Hf2Ta2Cu2Ge2Si4SeS in P4/nmm by r²SCAN -> net magnetic moment 0.00 μB per atom
Mg₄Se₃S in Pm-3m, cubic by a fit to the RPA's screening (on r²SCAN's bands) -> inverse range of the screening 1.24 Å⁻¹
LiBiTeSe in R3m, rhombohedral by r²SCAN+rVV10 -> bulk modulus 35 GPa
Ba₇Sr₁₆CaFe₁₆N₃₂ in P1, triclinic by HSE06 -> calculated band gap 1.83 eV